Simulation summary

- amorphous InGaZnO4 of low density (5.53 g/cm³), O atom (neighbours Ga at 1.96 Å (which has 5 O), Zn at 1.96 Å (4 O), In at 2.17 Å (5 O), In at 2.22 Å (5 O); 2.54 Å from the defect) at interstitial H (charge -1; as H on metal; nearest metals In at 1.9 Å, In at 2.0 Å, Zn at 2.2 Å, Ga at 3.2 Å and Zn at 3.3 Å): LAK on r2SCAN geometries (remark: such values missed their lab check; a learned potential made the glass; usually not the lowest form at this charge; the sign means little, as η is near 1) ¹⁷O quadrupolar coupling constant C_Q 2.16 MHz, quadrupolar asymmetry parameter ηQ 0.91
- amorphous Al2O3 surface with OH at an areal density of 7.2 nm⁻², surface Al atom (bonded to 4 O, and to F of the adsorbate; 1.5 Å below the adsorbate-free surface's top heavy atom) beside reacted ClF3 (split into ClFO (with O from the slab, with no bond to the surface) and 2 × F (on Al)), 0.90 nm⁻² coverage: HSE06 ΔSCF on r2SCAN+rVV10 geometries (remark: its lab check passed, but had no case like this; one small patch, and a learned potential made the glass; the surface is metastable, as it has a lower form; its calibration, in a metal, may not carry over; other products may be lower) Al 2p3/2 core-level binding energy (CLBE, from the surface's pre-adsorption vacuum level, aligned to one measured peak) 79.87 eV